Computed values

Si dangling bond (backed by three O) near the interface of SiO2 on Si(001) under 1.5% biaxial compression, 3.3 Å into the amorphous SiO2 from interface 2, Fermi level at the VBM of Si, against H2 molecules | HISS (remark: one site in one model; not checked against measurements) | formation energy from the H-passivated site (charge +1): 1.87 eV | formation energy from the H-passivated site (charge 0): 2.06 eV | formation energy from the H-passivated site (charge -1): 3.86 eV